ordered Sn₀.₄₃₇₅Ge₀.₄₃₇₅Si₀.₁₂₅ (No. 156), point defect In(Ge) (site 3 of 7), site fraction 1/21 by r2SCAN → substitution energy E_sub 0.46 eV